DFT results

According to ωB97X-D3(BJ), the transition state for the gas-phase silylation reaction IrCl(CO)3 + Si2Cl6 → Ir(SiCl3)(CO)3 + SiCl4 (singlet PES, step 2/2) has a r(Ir–Cl) of the scissile bond of 2.52 Å, a Mayer bond index of the Ir-Cl bond that the reaction cleaves of 0.29, an internuclear distance R(Si-Si) of the bond that undergoes scission of 4.07 Å, a Mayer index for the Si–Si bond that undergoes scission of 0.00, a d(Ir–Si) for the bond formed by the reaction of 2.32 Å and a MBO of the Ir–Si bond that forms in the reaction of 0.84.